Calculations on Ba2IrZn in Amm2 with DFT-r2SCAN yield a DOS(EF) (with SOC) of 0.57 per eV per atom.